DFT results

trigonal HfTi<sub>2</sub>VN<sub>4</sub> [No. 156] by mBEEF -> DOS near E<sub>F</sub> (about ±0.2 eV) 0.485 states/eV per atom